r2SCAN + SOC predicts that Na2SiO2(OH)2·4H2O (space group P-1) has a hole-band spin splitting of 0.00 meV, a valence-band linear Rashba/Dresselhaus spin-splitting coefficient of 0.00 eV Å, a conduction-band spin splitting Δc of 0.00 meV and a linear spin-splitting coefficient of the conduction band of 0.00 eV Å.
r2SCAN + SOC gives Rb2YAcSe4 (space group P2/m) a hole-band spin splitting of 0.00 meV, a valence-band linear Rashba/Dresselhaus spin-splitting coefficient of 0.00 eV Å, a conduction-band spin splitting Δc of 0.00 meV and a linear spin-splitting coefficient of the conduction band of 0.00 eV Å.
r2SCAN + SOC gives Cs2PaOBr5 (space group I4mm) a hole-band spin splitting of 0.00 meV, a valence-band linear Rashba/Dresselhaus spin-splitting coefficient of 0.07 eV Å and a conduction-band spin splitting Δc of 13 meV.
r2SCAN + SOC gives NaRhTe2 (space group P-3m1) a hole-band spin splitting of 0.00 meV, a valence-band linear Rashba/Dresselhaus spin-splitting coefficient of 0.00 eV Å, a conduction-band spin splitting Δc of 0.00 meV and a linear spin-splitting coefficient of the conduction band of 0.00 eV Å.
r2SCAN + SOC gives C3H7NO (space group P-1) a hole-band spin splitting of 0.00 meV, a valence-band linear Rashba/Dresselhaus spin-splitting coefficient of 0.00 eV Å, a conduction-band spin splitting Δc of 0.00 meV and a linear spin-splitting coefficient of the conduction band of 0.00 eV Å.
r2SCAN + SOC gives monoclinic double perovskite Sr2LuTaO6 a hole-band spin splitting of 0.00 meV, a valence-band linear Rashba/Dresselhaus spin-splitting coefficient of 0.00 eV Å, a conduction-band spin splitting Δc of 0.00 meV and a linear spin-splitting coefficient of the conduction band of 0.00 eV Å.
r2SCAN + SOC predicts that K2Sb4O11 (space group C2/m) has a hole-band spin splitting of 0.00 meV, a valence-band linear Rashba/Dresselhaus spin-splitting coefficient of 0.00 eV Å, a conduction-band spin splitting Δc of 0.00 meV and a linear spin-splitting coefficient of the conduction band of 0.00 eV Å.
r2SCAN + SOC predicts that Na3Sr3Bi2Sb (space group P-62m) has a hole-band spin splitting of 0.00 meV and a conduction-band spin splitting Δc of 0.00 meV.